First-principles data

According to hybrid DFT (HSE06), N on Si's site next to a vacancy of Si in diamond cubic Si in Fd-3m (charge 0, spin 1/2, about Cs symmetry, nucleus: Si with 4 Si at 2.35 to 2.36 Å, 5.88 Å from the atom with the most spin) has a spin density integrated over the atom's Voronoi cell of 0.015 electrons, a s-orbital spin population in the atom's PAW sphere of 0.001 electrons and a spin-up minus spin-down p occupation in the atom's PAW sphere of 0.005 electrons.